r²SCAN run on Zr3WN6 (Cmc21), neutral Zr vacancy (site 1 of 2), 40-atom cell (remark: doubtful) finished: net spin moment of the cell = 4 μB
mTASK run on CaCs2Cl2I2 (I4/mmm), Te dopant on a Cl site, site fraction 1/10 finished: net spin moment of the cell = 0.999 μB, largest spin moment on one atom = 0.482 μB
v2-sregTM run on Al3NiFe2 (P4/mmm), Pb dopant on an Al site (next to 6 Al and 8 Fe), site fraction 1/12 (remark: doubtful) finished: net spin moment of the cell = 1.337 μB
r²SCAN run on TaPO5 (P4/nmm), neutral Ta vacancy, 28 atoms per supercell finished: net spin moment of the cell = 5 μB
PBEsol run on double perovskite RuLa2NaO6, Mg dopant on a Na site, site fraction 1/4 (remark: not the ground state) finished: net spin moment of the cell = 11 μB, largest spin moment on one atom = 1.524 μB
r²SCAN run on H2MnP2O7 (C2/c), Si substituting for P, 1 in 8 finished: net spin moment of the cell = 19 μB, largest spin moment on one atom = 4.311 μB
r²SCAN+rVV10 run on SnTiZrS6 (P3m1), Ga dopant on a Ti site, site fraction 1/4 (remark: doubtful: the moment doesn't fit the electron count, so bands are partly filled on this k-mesh) finished: net spin moment of the cell = 0.568 μB, largest spin moment on one atom = 0.068 μB
TASK run on VScO4 (Cmcm), Hf dopant on a vanadium site, site fraction 1/6 finished: net spin moment of the cell = 1 μB, largest spin moment on one atom = 0.305 μB
PBEsol run on MnSb4Se7 (C2/m), neutral Sb vacancy (6-fold site), 36 atoms per supercell (remark: not the ground state; doubtful: the moment doesn't fit the electron count, so bands are partly filled on this k-mesh) finished: net spin moment of the cell = 12.28 μB, largest spin moment on one atom = 3.786 μB
PBEsol run on scheelite-type MoCaO4 (I41/a), Lu dopant on a Mo site, 12.5% Lu-doped finished: net spin moment of the cell = 3 μB, largest spin moment on one atom = 0.515 μB
PBEsol run on AgNiCo2 (I4/mmm), Pb dopant on an Ag site, site fraction 1/9 (remark: doubtful) finished: net spin moment of the cell = 34.49 μB
PBEsol run on Fe2PbP4O14 (P-1), F dopant on an O site (site 1 of 7), site fraction 1/28 (remark: not the ground state) finished: net spin moment of the cell = 19 μB, largest spin moment on one atom = 3.897 μB
PBEsol run on Ba2LaTaO6 (C2/m), Hf substituting for La, 1 in 4 (remark: doubtful) finished: net spin moment of the cell = 0.382 μB, largest spin moment on one atom = 0.055 μB
AM05 run on Cr2MnSrO8 (P-3), Mo dopant on a Cr site, site fraction 1/6 (remark: not the ground state) finished: net spin moment of the cell = 15 μB, largest spin moment on one atom = 4.147 μB
HSE06 run on PtS2, Fe dopant on a Pt site in a sheet, 25% Fe-doped finished: net spin moment of the cell = 2 μB, largest spin moment on one atom = 2.495 μB
LDA run on ilmenite-type ZnSiO3 (R-3), Ta substituting for Zn, 1 in 8 finished: net spin moment of the cell = 2.926 μB, largest spin moment on one atom = 1.685 μB